{"compound": "Ir2CoNiSi4", "space_group": "No. 6", "system": "+5.4% shear strain between [001] and [010]", "method": "RPBE", "remark": "doubtful", "density of states within about 0.2 eV of the Fermi energy [states/eV per atom]": 0.254}
{"compound": "1T-TiSe2", "system": "+0.8% biaxial strain in the (0001) plane", "method": "PBEsol", "density of states within about 0.2 eV of the Fermi energy [states/eV per atom]": 0.309, "mean carrier speed at the Fermi energy [10⁵ m/s]": 3.781}
{"compound": "beta′-AgZn", "space_group": "No. 221", "system": "-1% biaxial strain in the (001) plane", "method": "PBEsol", "density of states within about 0.2 eV of the Fermi energy [states/eV per atom]": 0.243, "mean carrier speed at the Fermi energy [10⁵ m/s]": 14.13}
{"compound": "BaSrRu2O6", "space_group": "Fm-3m", "system": "-1.5% biaxial strain in the (111) plane", "method": "r2SCAN", "density of states within about 0.2 eV of the Fermi energy [states/eV per atom]": 0.264, "spin polarization near EF [%]": -56.43, "largest on-site spin moment [Bohr magnetons]": 1.419}
{"compound": "SrFeCO2", "space_group": "P4/mmm", "system": "-4.5% uniaxial strain along [001]", "method": "PW91+U", "density of states within about 0.2 eV of the Fermi energy [states/eV per atom]": 0.207, "spin polarization near EF [%]": 27.62, "largest on-site spin moment [Bohr magnetons]": 2.931, "ΔE vs. the undeformed cell [meV atom⁻¹]": 17.50, "uniaxial stress (+ tensile, − compressive) [GPa]": -10.72}
{"compound": "RuNbO4", "space_group": "Cmmm", "system": "+2.4% biaxial strain in the (100) plane, other dimensions held", "method": "PBE", "density of states within about 0.2 eV of the Fermi energy [states/eV per atom]": 0.633, "spin polarization near EF [%]": -54.54, "largest on-site spin moment [Bohr magnetons]": 0.680, "ΔE vs. the undeformed cell [meV atom⁻¹]": 20.55, "mean in-plane stress (negative in compression) [GPa]": 11.32}
{"compound": "NbMoS2Se2", "space_group": "No. 187", "method": "PBEsol", "density of states within about 0.2 eV of the Fermi energy [states/eV per atom]": 0.541}
{"compound": "NbP", "space_group": "No. 187", "method": "r2SCAN", "density of states within about 0.2 eV of the Fermi energy [states/eV per atom]": 0.204}
{"compound": "NbWMo5", "space_group": "No. 42", "system": "-0.8% uniaxial strain along [001]", "method": "PBEsol", "density of states within about 0.2 eV of the Fermi energy [states/eV per atom]": 0.525, "ΔE vs. the undeformed cell [meV atom⁻¹]": 1.097, "uniaxial stress (+ tensile, − compressive) [GPa]": -2.327}
{"compound": "FeMn2CGa", "space_group": "No. 123", "method": "LDA", "density of states within about 0.2 eV of the Fermi energy [states/eV per atom]": 0.846, "spin polarization near EF [%]": -30.40, "largest on-site spin moment [Bohr magnetons]": 1.295}
{"compound": "RuAl3", "space_group": "No. 166", "method": "LDA (VWN)", "density of states within about 0.2 eV of the Fermi energy [states/eV per atom]": 0.468, "mean carrier speed at the Fermi energy [10⁵ m/s]": 7.269}
{"compound": "Ga2AlNAs2", "space_group": "No. 156", "method": "LDA", "density of states within about 0.2 eV of the Fermi energy [states/eV per atom]": 0.072}